Calculations on an O vacancy with added N near the interface of amorphous HfO2 on amorphous In3GaZn2O8 (2.9 Å into the amorphous In3GaZn2O8 from interface 1) with HISS (remark: one site in one model; not checked against measurements) yield an energy released on binding a free N atom, with the defect in charge state +1 both before and after of 2.67 eV, an energy released on binding a free N atom, with the defect in charge state 0 both before and after of 3.49 eV and a nitrogen binding energy (positive when bound, relative to the free atom) for EF at the bottom of the conduction band of amorphous In3GaZn2O8 of 4.97 eV.
With RPBE//r²SCAN+rVV10, we obtain for the removal of one surface atom as TiCl4(g) on TiN(111), with a full layer of O in the places of the next N, after adsorbing 6.5 Cl per nm² (0.93 nm² cell) (remark: not checked against measurements; a rebuilt layer, which a real surface needn't reach; an upper bound) a lowest removal energy found among the sites, with any ligands supplied by the surface of -0.42 eV.